DFT results

monoclinic zirconium dioxide [No. 14], N dopant on an O site neighboring a C dopant on an O site, charge +2, spin 1/2, on the O site with 3 Zr at a mean 2.09 Å and the O site with 3 Zr at a mean 2.09 Å, about C1 symmetry, nucleus: Zr with 5 O at 2.06 to 2.18 Å, 1 N at 2.28 Å and 1 C at 2.29 Å, 2.29 Å from the atom with the most spin
functional: PBEsol on HSE06 geometries
remark: hardly checked against measurements for such a metal; much of the isotropic part may be the PAW potential's error; the isotropic part is numerically unsure by about 3 MHz; the orbital term is left out, and may be large; the isotropic part lacks core polarization
⁹¹Zr Fermi contact term A_iso: 19.6 MHz

HfZrO4 [Pc], F on O's site next to La on Hf's site, polar orthorhombic phase, Hf and Zr in alternate (001) planes, charge -1, spin 1/2, on the O site with 1 Hf and 2 Zr at a mean 2.11 Å, about C1 symmetry, nucleus: Zr with 7 O at 2.07 to 2.21 Å, 3.31 Å from the atom with the most spin
functional: HSE06
remark: hardly checked against measurements for such a metal; much of the isotropic part may be the PAW potential's error; the isotropic part is numerically unsure by about 3 MHz; the orbital term is left out, and may be large; the isotropic part lacks core polarization
⁹¹Zr Fermi contact term A_iso: 16.2 MHz

tetragonal zirconium orthosilicate [No. 141], Al dopant on a Si site, charge 0, spin 1/2, about Cs symmetry, nucleus: Zr with 8 O at 2.10 to 2.36 Å, 2.36 Å from the atom with the most spin
functional: r2SCAN on HSE06 geometries
remark: a lower, rearranged state exists; the isotropic part is numerically unsure by about 3 MHz; the isotropic part lacks core polarization; in a test radical the isotropic part was over 25% off the all-electron value
⁹¹Zr Fermi contact term A_iso: 5.45 MHz